Calculated properties

r²SCAN+rVV10 predicts that a neutral Te atom on As's site in clean (110) surface of InAs (cell cross-section 1.57 nm² parallel to the surface) has a Te Bader charge, top atomic layer of -0.62 e, a second-layer Te Bader charge of -0.66 e, a Bader charge of Te in the third atomic layer of -0.68 e, a Bader atomic charge of Te in the fourth atomic layer from the surface of -0.67 e and a net Bader charge on the Te atom in the sixth atomic layer of -0.67 e.